First-principles data

Within r²SCAN, Mo1 Nb3 (space group Fm-3m) is found to have a Nb 4d projected DOS at the Fermi level (states/eV per Nb atom) of 0.97 and a Mo 4d projected DOS at the Fermi level (states/eV per Mo atom) of 0.78. Cl8 Hg2 Tc1 Tl1 (space group P-1) was studied in r²SCAN+rVV10, where its formation energy equals -0.95 eV atom⁻¹. Si1 Sr4 Zn3 (space group Pmm2) was studied in r²SCAN, where its interband ε<sub>2</sub> at 3 eV equals 5.7 and its interband ε<sub>2</sub> at 5 eV equals 4.0. Within r²SCAN, Hf1 Pt1 Sc1 Zn1 (space group F-43m) is found to have a mean Bader charge on scandium atoms of 1.61 e, a mean Bader charge on hafnium atoms of 1.56 e, a mean Bader charge on platinum atoms of -2.40 e and a mean Bader charge on zinc atoms of -0.77 e.